{"compound": "amorphous Al₂O₃ with fluorine, reconstructed", "system": "one impact of a neutral 25 eV Ar atom, incident along the normal, aimed at a point 0.1 Å from the highest atom, which is F, on a line that passes 0.07 Å from F 1.3 Å above the top and 0.98 Å from Al at the top, slab at 0 K", "method": "r2SCAN", "remark": "not checked against measurements; one trajectory, not a mean; a learned potential made the glass", "energy of the relaxed post-impact slab and all outgoing species at rest, relative to the initial slab plus the isolated projectile [eV]": 1.61}